When W2NiO6 (Immm, no. 71) is calculated with r²SCAN+U, the cell volume per atom is 11.7 A^3/atom.